Calculated properties

## bare TiN (100) substrate, surface Ti atom (bonded to 5 N, and to 2 C of the adsorbate; 0.1 Å below the adsorbate-free surface's top heavy atom) beside intact adsorbed C2H4, surface concentration Γ = 0.86 nm⁻²
r2SCAN on r2SCAN+rVV10 geometries results
Bader charge of Ti (ground state): 1.81 e
Bader charge of Ti (with the core hole, counting its charge): 1.44 e

## clean anatase TiO2(101) surface, surface Ti atom (bonded to 4 O, and to 2 F of the adsorbate; 0.6 Å below the adsorbate-free surface's top heavy atom) beside reacted F2 (split into 2 × F (on Ti)), surface concentration Γ = 0.86 nm⁻²
r2SCAN on r2SCAN+rVV10 geometries results
remark: other products may be lower; less sure, as electrons probably drifted into a level that the hole pulls down
Bader charge of Ti (with the core hole, counting its charge): 2.18 e

## bare C54-TiSi2(001), surface Ti atom (bonded to H and 7 Si, and to C and Al of the adsorbate; 0.1 Å above the adsorbate-free surface's top heavy atom) beside intact adsorbed AlMe2(OiPr), coverage 0.64 per nm²
r2SCAN on r2SCAN+rVV10 geometries results
remark: the thin slab distorts; the surface is metastable, as it has a lower form; a bond of the surface opens
Bader charge of Ti (ground state): 1.26 e
Bader charge of Ti (with the core hole, counting its charge): 0.86 e